At the DFT-r2SCAN level, tetragonal CaYPd₂ (P4/mmm, #123) shows a volume per atom of 21.7 Å³ per atom.